Calculated properties

surface reaction CH3C(C)CHC(CH3)CHO* + O* ⟶ CH3C(C)CC(CH3)CHO* + OH* on the Ru(10-11) slab
functional: optB88-vdW//rev-vdW-DF2
remark: the same calculation in rev-vdW-DF2 missed its lab check
energy barrier measured from the isolated adsorbed reactants: 1.82 eV

the reaction NH* + O* → OH* + N* on Si-terminated Mo3Si(110)
functional: rev-vdW-DF2
remark: this method missed its lab check
energy barrier measured from the isolated adsorbed reactants: 0.72 eV

conversion of Al(N(CH3)2)3* and RhCl(PF3)2* into Al(N(CH3)2)3Cl* and Rh(PF3)2* on aluminum/rhodium-terminated RhAl(110)
functional: optB88-vdW//rev-vdW-DF2
remark: the same calculation in rev-vdW-DF2 missed its lab check; the saddle is only one stage's, and another may be higher; a much lower path may exist; DFT didn't follow the whole path
energy barrier measured from the isolated adsorbed reactants: 2.27 eV

surface step SiH4* + Cl* → SiH3* + HCl* on an Rh(111) slab carrying 6.0 preadsorbed Cl atoms per nm², surface cell area 1.01 nm²
functional: r2SCAN+rVV10//rev-vdW-DF2
remark: the same calculation in rev-vdW-DF2 missed its lab check on clean surfaces' barriers; a pose with a barely broken bond is lower; an adsorbed state may be short-lived; it may split as it lands; the slab's lower magnetic state isn't used
energy barrier measured from the isolated adsorbed reactants: 0.75 eV